Calculated properties

crystal & case & functional & remark & result \\
\hline
Σ43 (761)[-111] symmetric tilt grain boundary in fcc Cu & - & DFT-PBEsol & the same calculation in r2SCAN missed its lab check & grain boundary energy per unit area 0.756 J/m2 \\
tBuCOOH adsorbed on amorphous SiO2 with 4.1 OH per nm² & molecular adsorbate, areal density 0.69 nm⁻² & r2SCAN+rVV10 & one small patch, and a learned potential made the glass; the surface is metastable, as it has a lower form & adsorption-induced deformation energy of the surface 0.18 eV; E(adsorbate in adsorbed geometry) − E(relaxed free adsorbate) 0.06 eV; interaction energy between the deformed adsorbate and the deformed surface -1.56 eV; change in nonlocal dispersion energy on adsorption -0.42 eV \\
m-HfO$_{2}$ & Hf vacancy adjacent to Si replacing Hf (VHf–SiHf), charge -3, spin 1/2, about C1 symmetry, nucleus: O with 3 Hf at 2.05 to 2.15 Å, 2.56 Å from the atom with the most spin & PBEsol on HSE06 geometries & - & isotropic ¹⁷O HFCC -10.7 MHz; oxygen-17 anisotropic hyperfine constant b, defined by A∥ = a + 2b -19.5 MHz; oxygen-17 quadrupole coupling constant (QCC) -1.65 MHz; atomic spin population (Voronoi partitioning) 0.123 electrons \\
atomic nitrogen on Ru(0001) & 1.7 × 10¹⁴ N atoms/cm², lowest-energy position & RPBE on rescaled rev-vdW-DF2 geometries & the same calculation in rev-vdW-DF2 missed its lab check on pure metals & E$_{ads}$(N) vs. NH$_{3}$(g) − 3/2 H$_{2}$(g) (exothermic if < 0) 0.00 eV \\